First-principles data

| Crystal | Space group | Case | Functional | Result |
|---|---|---|---|---|
| TaNb3C2N2 | R-3m, rhombohedral | +1.6% biaxial strain in the (0001) plane | PBE | calculated energy gap 0.0 eV |
| In3SbTe6 | - | sheet | PET-MAD-S 1.6+D3(BJ) (machine-learned potential) | ΔHf -0.3 eV/atom |
| AlB2As3 | P-6m2, hexagonal | at 2 GPa | PBE+D3(BJ) | a-axis length 3.366 Å; lattice parameter c 20.59 Å; theoretical density 4.494 g/cc; mean nearest-neighbour (NN) spacing 2.084 Å; shortest As–neighbor distance in the first coordination shell 1.943 Å; longest As bond length in the first coordination shell 2.491 Å |
| K2Zn6O7 | P42/mnm, tetragonal | +1.5% biaxial strain in the (100) plane, other dimensions held | PBEsol | energy difference ΔE with respect to the unstrained lattice 1.797 meV per atom; half-trace of the in-plane stress tensor (compression negative) 2.570 GPa |